{"formula": "K2NiF4-type calcium orthosilicate", "xc": "DD-RSH-CAM", "calculated bandgap [eV]": 7.9}
{"formula": "Ce6HoO12", "sg": "R-3, no. 148", "xc": "HSE06", "remark": "4f levels left out", "calculated bandgap [eV]": 0.2}
{"formula": "Ho4Ir7Ge6", "sg": "Im-3m, no. 229", "xc": "r²SCAN", "density ρ [g/cm^3]": 14.03, "energy above the convex hull of competing phases [meV/atom]": -95, "D(E_F) [per eV per atom]": 0.30}
{"formula": "Hf3ZrBN3", "sg": "Pm-3m, no. 221", "xc": "the Boltzmann equation for a metal (r2SCAN, scaled by Ziman's formula, with PBEsol's spin-orbit correction)", "Ziman resistivity ρ_e-ph at T = 77 K (r²SCAN plus SOC correction, if any) [μΩ·cm]": 2.33}